With G0W0+BSE, we obtain for AlPO4 (P6222) a binding energy of the lowest direct exciton of 1.372 eV and a refractive index at 589 nm with excitons of 1.499. Experimentally, AlPO4 (berlinite, hexagonal, P3121) has a refractive index of 1.529 (at 589 nm).
With HSE06+BSE, we obtain for Li2AgF3 (P-3m1) (at 1.5 GPa) a binding energy of the lowest direct exciton of 1.780 eV and an energy of the lowest bright exciton of 3.393 eV.